{"formula": "LuSbAs", "sg": "C2", "xc": "PET-OMat-S (machine-learned potential)", "average volume per atom [A^3/atom]": 24}
{"formula": "Ag2Cu3Se4", "sg": "P-43m", "xc": "PBEsol", "average volume per atom [A^3/atom]": 21}